DFT results

We ran r2SCAN+rVV10 on an F atom (bonded to Si of the surface) of reacted ClF3 (split into ClF (with no bond to the surface), CH3F (with CH3 from the slab, with no bond to the surface) and F (on Si)) on Si(111) surface with each topmost Si atom capped by one CH3 (coverage 0.87 per nm²) (remark: other products may be lower) and found that its distance from adsorbate F to the bonded surface Si atom is 1.64 Å and its height above the topmost non-hydrogen atom of the adsorbate-free surface is -0.4 Å.

When an F atom (in F3Si; bonded to Si; one of 2 alike) of reacted SiF4 (split into F3Si (on N and Si) and F (on Si)) on adsorbate-free β-Si3N4(0001) (coverage 0.67 per nm²) is calculated with r2SCAN+rVV10 (remark: the surface is metastable, as it has a lower form; other products may be lower), the bonded F–Si distance is 1.55 Å and the height above the topmost non-hydrogen atom of the adsorbate-free surface is 1.6 Å.

When an F atom (in F3Si; bonded to Si; one of 2 alike) of reacted SiF4 (split into F3Si (on Hf and O) and F (on Hf)) on clean monoclinic HfO2(001) surface (coverage 0.95 per nm²) is calculated with r2SCAN+rVV10 (remark: the surface is metastable, as it has a lower form; other products may be lower), the bonded F–Si distance is 1.56 Å and the height above the topmost non-hydrogen atom of the adsorbate-free surface is 2.0 Å.